Sr2Ir3PtGa4 in P-4m2 was studied in r2SCAN, where its mean Bader atomic volume of strontium equals 17.2 Å3, its mean Bader atomic volume of iridium equals 25.5 Å3, its mean Bader atomic volume of platinum equals 22.9 Å3 and its mean Bader atomic volume of gallium equals 14.2 Å3.